With transition-state theory on rev-vdW-DF2//r2SCAN+rVV10, we obtain for the reaction O-[C3H9Si]* + Zr(NMe2)4 → O-Zr(NMe2)3* + [C3H9Si]NMe2 (Zr(NMe2)4 = tetrakis(dimethylamido)zirconium) at a full inhibitor layer of (dimethylamino)trimethylsilane (bound by SiMe3(NMe2) + H* → SiC3H9* + C2H7N; 2.8 per nm²) on amorphous SiO$_{2}$ with 4.1 OH per 100 Å² of surface (cell footprint 1.45 nm², gas pressure set to 10 Pa) (remark: not checked against measurements; one patch of a glass that a learned potential made; the slab has a lower form; with estimated vibrations) a log10 of the net rate per site in s⁻¹, ignoring competing reactions (150 °C) of -27.5, a log10 of the net rate per site in s⁻¹, ignoring competing reactions (250 °C) of -23.5 and a log10 of the net rate per site in s⁻¹, ignoring competing reactions (350 °C) of -20.7. With r2SCAN+rVV10, we obtain for polar orthorhombic (Pca21) ZrO$_{2}$ with 6.25% Ge on the cation sites, the dopants filling adjacent cation planes in turn, normal to the b axis (Zr$_{30}$Ge$_{2}$O$_{64}$ cell, zero applied stress, homogeneous P reversal with polar → spacer and spacer → polar layer transformation) (remark: not checked against measurements) an energy of the reversed state relative to the start, with the dopants left in place of 0.1 meV per formula unit and a spontaneous polarization (half the charge switched along c) of 42.1 μC/cm². With PBE0-D3(BJ)//ωB97X-D3(BJ), we obtain for the gas-phase dissociative ionization e⁻ + CuCp(NMe3) → Cu(NMe3)⁺ + Cp + 2 e⁻ (remark: not checked against measurements) a thermochemical threshold energy at 0 K of 8.73 eV. Calculations on bis(cyclopentadienyl)dihydridomolybdenum adsorbed on clean ruthenium (0001) surface (cell footprint 1.01 nm²) with transition-state theory on optB88-vdW//r2SCAN+rVV10 (remark: not checked against measurements; crowded by its periodic images; the adsorbed molecule has a nearly broken bond) yield a Arrhenius activation energy of molecular desorption (250 °C) of 3.70 eV, a log10 of the rate constant of molecular desorption in s⁻¹ (150 °C) of -26.0, a log10 of the rate constant of molecular desorption in s⁻¹ (250 °C) of -17.6, a log10 of the rate constant of molecular desorption in s⁻¹ (350 °C) of -11.9 and a log10 of the rate constant of molecular desorption in s⁻¹ (450 °C) of -7.8. With r2SCAN with semicore states, we obtain for an O atom (bonded to 3 In and 1 Zn at 2.08 to 2.21 Å) in a-InGaZnO (In:Ga:Zn = 4:1:1) (undefected host, quenched structure no. 3) (remark: such values missed their lab check; a learned potential made the glass) a quadrupole coupling C_Q of ¹⁷O of 2.41 MHz. With r2SCAN+rVV10, we obtain for the reaction P-O + NH3 → P-NH2 + H-O of one molecule with one P-O bond in borophosphosilicate glass with three B and two P to 14 Si (modelled as Si28B6P4O75) (at one 1.58 Å bond picked as typical, with the attacked P bonded to 4 O, and the leaving O to 1 B and 1 P at an angle of 140° to the bond) (remark: barely checked against measurements; the glass is a bond-switching model; other bonds change too; probably about 0.2 eV too low, to judge by coupled cluster on molecules; includes the molecule's move from another atom, where it may react more easily) an activation barrier (from the molecule's lowest state beside the bond) of 2.42 eV. Calculations on 3C-SiC (F-43m) at a substitutional P doping level of 7.6×10²⁰/cm³ (1.56% of Si sites) (periodic dopants in charge state q = 0, undoped lattice parameters from r2SCAN, w/o SOC) with LAK on r2SCAN geometries (remark: not checked against measurements) yield a Fermi level above the conduction band edge (undoped host with as many electrons in jellium) of 0.411 eV. With PBE0-D3(BJ)//ωB97X-D3(BJ), we obtain for the gas-phase electron-impact dissociative ionization e + Ge(GeH$_{3}$)Cl$_{3}$ → Ge(GeH$_{3}$)Cl$_{2}$⁺ + Cl + 2e (remark: not checked against measurements) a thermochemical threshold energy at 0 K of 11.31 eV. With r2SCAN on r2SCAN+rVV10 geometries, we obtain for one Ar atom in porous organosilicate glass (SiCOH) with two methyl groups to three Si (modelled as Si27C18O45H54) (at one cell's bottleneck, centred 2.94 Å from the nearest atom of the undisturbed glass, closest contact Ar to H 2.98 Å) (remark: not checked against measurements; the glass is a bond-switching model) a barrier to permeation (highest point of the easiest path through the glass, relative to the free gas) of -0.03 eV and a barrier to diffusion (highest point of the easiest path through the glass, relative to the lowest site) of 0.03 eV. Calculations on the gas-phase dissociation Ir(chd) → Ir + chd (chd: 1,3-cyclohexadiene) with CCSD(T)//ωB97X-D3(BJ) (remark: not checked against measurements; some of this molecule's thresholds have a large triples correction; includes a large, rough spin-orbit shift) yield a bond dissociation energy at 0 K of 2.46 eV. Calculations on NiSi (Pnma) (MnP-type cell with c > a > b, [010] shear loading on (100), otherwise stress-free) with RPBE (remark: not checked against measurements; the structure may change to another form before the highest stress; not well converged with the k-mesh, so an early peak may not be real) yield an engineering shear strain at the peak stress of 15.8 %. Calculations on an O atom (bonded to 2 Ga and 1 Zn; 3.42 Å from the defect) at interstitial H (charge +1; as a hydroxyl; nearest metals Ga at 2.3 Å, Zn at 2.5 Å, Zn at 2.7 Å, In at 2.8 Å and In at 3.5 Å) in amorphous InGaZnO$_{4}$ quenched at 270 K/ps with r2SCAN (remark: such values missed their lab check; a learned potential made the glass; includes a lasting rearrangement of the glass) yield a quadrupole coupling C_Q of ¹⁷O of 5.48 MHz and a field-gradient asymmetry η of 0.21. With PBEsol, we obtain for Sc$_{3}$TlB (Pm$\bar{3}$m) (crystal structure from r2SCAN) a product ρλ of resistivity and mean free path (constant mean free path) of 18.6 ×10⁻¹⁶ Ω m². With transition-state theory with Eckart tunneling on PW6B95-D3(BJ)//ωB97X-D3(BJ), we obtain for the gas-phase reaction NH3 + Si(OH)(OSiH3)3 → H2O + Si(NH2)(OSiH3)3 (second reactant: a molecular model of a lone silanol; surface modeled: silica) (remark: not checked against measurements) a log10 of the rate constant in cm³ molecule⁻¹ s⁻¹ (100 °C, high-pressure limit) of -33.6, a log10 of the rate constant in cm³ molecule⁻¹ s⁻¹ (200 °C, high-pressure limit) of -29.7, a log10 of the rate constant in cm³ molecule⁻¹ s⁻¹ (300 °C, high-pressure limit) of -27.1 and a log10 of the rate constant in cm³ molecule⁻¹ s⁻¹ (400 °C, high-pressure limit) of -25.2. Calculations on the elementary step Rh(cyclo[CCHCHCHCH])(C$_{2}$H$_{4}$)$_{2}$(ads) → Rh(C$_{2}$H$_{4}$)$_{2}$(ads) + cyclo[CCHCHCHCH](ads) on the Rh(211) surface with harmonic transition-state theory on RPBE//rev-vdW-DF2 (remark: no saddle, and the path may rise further) yield a log10 of the forward rate constant in s⁻¹ (200 °C) of 7.7, a log10 of the forward rate constant in s⁻¹ (300 °C) of 8.8 and a log10 of the forward rate constant in s⁻¹ (400 °C) of 9.6. Calculations on the etch step (*Ge)2GeF2 + HCl(g) → (*Ge)GeClF2 + *GeH (HCl breaking the Ge-Ge back bond; once the site has reacted with 1 HF) on Ge(100)-(2×1), with one H on each dimer atom (1.28 nm² cell) with r2SCAN+rVV10 (remark: its k-points omit Γ, so the gap may be too wide) yield a calculated gap of the thin slab with its surface states (before the step) of 1.47 eV, a calculated gap of the thin slab with its surface states (at the transition state) of 1.08 eV and a calculated gap of the thin slab with its surface states (with the products adsorbed) of 1.48 eV. With PBEsol on r2SCAN geometries, we obtain for the I$_{2}$ stacking fault on (0001) in Os (P6$_{3}$/mmc) (in-plane biaxial strain of −2% (negative = compressive)) (remark: not checked against measurements) a fault energy of 674 mJ/m². Calculations on the gas-phase dissociation CF3CF=CHF⁻ → CHF=CF⁻ + CF3 (parent molecule: (Z)-1,2,3,3,3-pentafluoropropene) with ωB97M-V//ωB97X-D3(BJ) (remark: not checked against measurements; the ion is twisted about the double bond; the ion is at best metastable) yield a dissociation energy at 0 K of 2.65 eV. With PBEsol, we obtain for a substitutional Mg dopant in fcc Au (remark: this method missed its lab check) a relaxation volume of -0.4 Å³, a slope of the formation energy with tensile biaxial strain in the (111) plane of 3 meV/% and a slope of the formation energy with tensile strain under uniaxial stress along [100] of 0 meV/%. With scalar-relativistic LDA, we obtain for an isolated neutral Zr–Au atom pair (lowest electronic state found, relative to the separated-atom limit) (remark: not checked against measurements) an interaction energy (0.8 Å apart) of 677.0 eV, an interaction energy (0.9 Å apart) of 407.0 eV, an interaction energy (1 Å apart) of 248.8 eV, an interaction energy (1.1 Å apart) of 154.5 eV, an interaction energy (1.2 Å apart) of 96.85 eV and an interaction energy (1.3 Å apart) of 60.83 eV. With r2SCAN on r2SCAN+rVV10 geometries, we obtain for the adsorbed product of the step Hf-N-H* + TaCl5 → Hf-N-TaCl4* + HCl (earlier: HfCl4 binds at N-H and loses Cl as HCl, then NH3 replaces the grafted group's Cl with NH2, releasing HCl (three times)) on β-Si$_{3}$N$_{4}$(0001) termination carrying 6.0 NH$_{2}$ + 6.0 NH per nm² (surface coverage 0.67 nm⁻²) (remark: the product may have lower forms) a shift of the vacuum level by the adsorbate (relative to the adsorbate-free surface) of 2.28 eV. Calculations on Sb substituting for one Si atom at a depth of 0.6 Å in Co/Si-terminated CoSi(100) (relaxed Sb position: off-site) with r2SCAN+rVV10 on rescaled rev-vdW-DF2 geometries (remark: the same calculation in rev-vdW-DF2 missed its lab check on pure metals; the slab may have a lower magnetic state) yield a segregation energy (from the like site 4.4 Å deep, negative if this site is favored) of -2.21 eV. Calculations on HF$_{2}$⁻-mediated Ti–O bond scission in the TiO$_{2}$ model cluster Ti(OH)$_{2}$F-OTi(OH)$_{3}$ in water (3 additional explicit H₂O, etchant at 1 mol L⁻¹, path starting with binding of the new group at the metal center) with ωB97M-V/SMD//B3LYP-D4 (remark: this method missed its lab check; the metal has fewer neighbors than in many solids, so may react far more easily than its film; the metal may hold too few waters; ωB97M-V's barriers on metals are below measured ones; forms with a further bridge, which can be much lower, were left out) yield a gas-phase electronic part of the Gibbs energy barrier at 25 °C of 39.3 kJ/mol, a continuum solvation part of the Gibbs energy barrier at 25 °C of 25.4 kJ/mol, a zero-point part of the Gibbs energy barrier at 25 °C of -3.4 kJ/mol, a thermal enthalpy part of the Gibbs energy barrier at 25 °C of -2.1 kJ/mol and an entropic (-TΔS) part of the Gibbs energy barrier at 25 °C of 3.0 kJ/mol. Calculations on Ti(CH3) adsorbed on Al-terminated γ-TiAl(110) with rev-vdW-DF2 yield a shortest bond from adsorbate Ti to surface Ti of 2.47 Å, a shortest bond from adsorbate Ti to surface Al of 2.65 Å, a shortest bond from adsorbate C to surface Al of 2.20 Å, a Ti-C bond length within the adsorbate of 2.17 Å and a longest C-H bond length within the adsorbate of 1.12 Å. With HISS + transition-state theory with a kT/h prefactor, we obtain for near-interfacial V_O in an amorphous Al$_{2}$O$_{3}$/In$_{3}$GaZn$_{2}$O$_{8}$ bilayer, both layers amorphous (1.4 Å into the amorphous Al2O3 from interface 2, total charge +1, reaction: H in the O vacancy → the vacancy + H on a nearby anion) (remark: one path at one site in one model; the products have a lower arrangement; not checked against measurements) a log10 of the zero-point-corrected reverse rate per second (at 125 °C) of 5.0 and a log10 of the zero-point-corrected reverse rate per second (at 400 °C) of 8.5. Calculations on an isolated pair of neutral Ar and Kr atoms (lowest electronic state found, head-on collision, by centre-of-mass energy) with scalar-relativistic r2SCAN (remark: this method missed its lab check on noble gases' repulsion below 80 eV) yield a distance of closest approach (at 1 eV) of 2.553 Å, a distance of closest approach (at 3 eV) of 2.228 Å, a distance of closest approach (at 10 eV) of 1.844 Å, a distance of closest approach (at 30 eV) of 1.464 Å, a distance of closest approach (at 100 eV) of 1.082 Å and a distance of closest approach (at 300 eV) of 0.795 Å. Calculations on the gas-phase dissociative electron attachment e⁻ + InCpCl2 → InCpCl + Cl⁻ with ωB97M-V//ωB97X-D3(BJ) (remark: not checked against measurements) yield a thermochemical threshold energy at 0 K of 0.11 eV. With r2SCAN-D4//ωB97X-D3(BJ), we obtain for gaseous Hdmpd (name: 2,4-dimethyl-1,3-pentadiene) an adiabatic ionization energy of 7.56 eV. With B2GP-PLYP-D3(BJ)//ωB97X-D3(BJ), we obtain for the gas-phase ion-pair formation e⁻ + GaMe3(AsH3) → GaMe3⁻ + AsH3⁺ + e⁻ (remark: not checked against measurements) a thermochemical threshold energy at 0 K of 10.13 eV. Calculations on an isolated neutral Ti–Co atom pair (lowest-lying state found, central collision (b = 0), energy in the centre-of-mass frame) with scalar-relativistic ωB97M-V (remark: not checked against measurements) yield a distance of closest approach (at 1000 eV) of 0.509 Å and a distance of closest approach (at 3000 eV) of 0.3449 Å. Calculations on an O atom (bonded to 1 In and 3 Zn; 3.88 Å from the defect) at an O vacancy holding two H (charge +2; as one H on metal and a hydroxyl; the missing O was bonded to 3 In and 1 Zn; nearest metals Zn at 2.1 Å, In at 2.1 Å, In at 2.2 Å, In at 2.7 Å and Zn at 2.8 Å) in amorphous indium-zinc oxide (1:3 In:Zn) with r2SCAN (remark: not checked against measurements; a learned potential made the glass; without the cell's charged background, about 0.2 eV higher per unit of positive charge; with the core hole its sign may differ) yield an initial-state O 1s binding-energy shift (relative to its element's mean in the defect-free film) of 0.42 eV and an initial-state O 1s binding-energy shift (relative to the same atom without the defect) of 0.00 eV. Calculations on interstitial hydrogen in amorphous indium gallium oxide (In:Ga = 1:2) (E$_{F}$ = E$_{CBM}$, μ = ½E(H$_{2}$)) with r2SCAN (remark: a learned potential made the glass; the activation energy is too high, to judge by measurements) yield a standard deviation over samples of the lowest formation energy plus long-range migration barrier (charge +1) of 0.07 eV.